Computed values

PET-OMat-S (machine-learned potential) gives Sc3InN4 (space group Pm-3m) (-1% biaxial strain in the (001) plane) a V/N of 11.8 Å³/atom.
r²SCAN predicts that cubic VKBr6 (space group F-43m) (remark: doubtful) has an electron effective mass of 1.34 m₀.
HSE predicts that Cd3Zn3Se5Te (space group P3m1) (-0.8% biaxial strain in the (0001) plane) has an εzz (z normal to the (0001) plane) of 0.547 %.
rev-vdW-DF2 gives trigonal MnTa2S2Se4 (space group P3m1) (AFM, alternating (0001) planes) a ρ of 7.025 g/cc and an average distance from each atom to its closest neighbor of 2.518 Å.
r²SCAN predicts that orthorhombic Ni4PtCoW6 (space group Amm2) (-4.5% (100) biaxial strain) has an electronic DOS in a window of about ±0.4 eV centered on the Fermi energy of 0.796 states/eV per atom, a ΔE vs. the undeformed cell of 114.4 meV per atom and a half-trace of the in-plane stress tensor (compression negative) of -30.12 GPa.
GW (G0W0@r2SCAN) gives RbCaSbBr6 (space group P312) a computed energy gap of 5.02 eV.
r²SCAN gives Ti2RuNi2Si5 (space group P4/mmm) a V/N of 12.7 Å³/atom.
r²SCAN predicts that tetragonal CuZn7O8 (space group P4/mmm) (+1% (110) biaxial strain) has a unit-cell parameter a of 4.276 Å, a lattice constant c of 8.550 Å, a ρ of 6.898 g/cc, an average distance from each atom to its closest neighbor of 2.127 Å, a shortest Cu–neighbor distance in the first coordination shell of 2.115 Å and a longest Cu bond length in the first coordination shell of 2.138 Å.
PBEsol+DMFT predicts that rhombohedral Co3Ti (space group R-3m) has a largest persistent d-electron local moment in the paramagnet of 0.451 μB, a highest instantaneous on-site magnetic moment of the d electrons of 1.620 μB and a ratio of the quasiparticle effective mass to the band mass of 1.627.
r2SCAN-L gives orthorhombic PtCoMnHf (space group Pmmm) ((001) biaxial strain, ε∥ = +1%, ε⊥ = 0) an electronic DOS in a window of about ±0.2 eV centered on the Fermi energy of 0.476 states/eV per atom, a Fermi velocity averaged over the Fermi surface of 3.877 10⁵ m/s, a spin polarization near EF of -82.89 % and a maximum atom-resolved spin moment of 3.313 μB.
HSE06+D3 predicts that monoclinic CuNCO (space group P2_1/m) (-0.75% (001) biaxial strain) has a V/N of 14.4 Å³/atom.
rev-vdW-DF2 predicts that monoclinic Pd2GeS6 (space group C2/m) has a hole eff. mass (directional harmonic avg.) of 0.909 m₀.
GGA-PBEsol predicts that hexagonal Ir6MoTa (space group P-6m2) has a formation enthalpy of -0.52 eV/atom.
HSE06+D3(BJ) gives trigonal NbSSe (space group P3m1) an electronic DOS in a window of about ±0.2 eV centered on the Fermi energy of 0.571 states/eV per atom.
DFT-LDA gives KCs3I4 (space group Cmmm) a formation enthalpy of -1.81 eV/atom.
GFN1-xTB (tight binding) gives HfTiV2N4 (space group Pmm2) a lowest ω_opt(Γ) (< 0 if imaginary) of 118.1 cm⁻¹.
HISS+SOC gives Ta4Pt5Pd (space group P4/mmm) (+4.5% uniaxial strain along [100], other dimensions held) an electronic DOS in a window of about ±0.2 eV centered on the Fermi energy of 0.530 states/eV per atom.
HSE gives Sr2Cu2CdGe3 (space group Amm2) an electronic DOS in a window of about ±0.2 eV centered on the Fermi energy of 0.363 states/eV per atom.
SevenNet-l3i5 (machine-learned potential) predicts that tetragonal Fe2LiB2 (space group I4/mmm) has a V/N of 9.5 Å³/atom.
r²SCAN predicts that cubic Ba2NaO6At (space group Fm-3m) has a formation enthalpy of -1.95 eV/atom.
r²SCAN predicts that monoclinic VZr2HfN4 (space group Cm) (-0.75% uniaxial strain parallel to [100]) has a V/N of 11.3 Å³/atom.
sX-LDA gives trigonal MoWS6 (space group P3m1) (remark: doubtful: the gap is so narrow that the bands may be crossed or inverted) a computed energy gap of 0.14 eV.
MVS predicts that monoclinic PbTl2HgBr4 (space group C2/m) (-1.5% (100) biaxial strain) has a hole eff. mass (directional harmonic avg.) of 0.448 m₀.
r²SCAN gives rhombohedral Ti2MgC (space group R3m) a formation enthalpy of -0.57 eV/atom.
HLE17 predicts that Cs3Rb2CuSbP (space group R3m) has a hole eff. mass (directional harmonic avg.) of 1.491 m₀.
PBEsol+SOC gives trigonal Al3CuAg2 (space group P3m1) (remark: doubtful) an electronic DOS in a window of about ±0.2 eV centered on the Fermi energy of 0.252 states/eV per atom.
PET-MAD-S 1.6 (machine-learned potential) gives trigonal MgCd2SSe2 (space group P-3m1) a formation enthalpy of -0.95 eV/atom.
TASK gives orthorhombic NbAlO4 (space group Cmcm) an electron effective mass of 2.32 m₀.
EAM (force field) predicts that hexagonal Cu3Co2Ti3 (space group P-62m) has an elastic stiffness coefficient c44 of 67.82 GPa, a ν_VRH of 0.357, an isotropic aggregate VP of 4.683 km/s, a transverse elastic wave velocity in the polycrystal of 2.206 km/s and a ΘD (elastic) of 303.6 K.
r2SCAN-L gives rhombohedral Mo2Hf3C2N3 (space group R3m) (5 GPa) an electronic DOS in a window of about ±0.2 eV centered on the Fermi energy of 0.366 states/eV per atom.
r²SCAN predicts that orthorhombic SnGePb6 (space group Pmm2) has a V/N of 38.5 Å³/atom.
PET-OMAD-S (machine-learned potential) predicts that Ba3Sr3Zn2CdGa3 (space group Imm2) has a lowest ω_opt(Γ) (< 0 if imaginary) of 30.67 cm⁻¹.